Calculated properties

formula  space group  case  method  remark  isotropic ²⁷Al hyperfine coupling a [MHz]  axial ²⁷Al hyperfine coupling b (A∥ = a + 2b) [MHz]
wurtzite AlN  P63mc  Mg on Al's site next to Sc on Al's site, charge 0, spin 1/2, about Cs symmetry, nucleus: Al with 4 N at 1.87 to 1.90 Å, 1.9 Å from the atom with the most spin  PBEsol on HSE06 geometries  the isotropic part lacks core polarization  -15.4  0.46
alpha-alumina  -  substitutional Ir on the Al site, charge +1, spin 1/2, about C3 symmetry, nucleus: Al with 6 O at 1.84 to 1.99 Å, 3.57 Å from the atom with the most spin, mean of 3 alike  r2SCAN on HSE06 geometries  the isotropic part lacks core polarization  1.80  0.74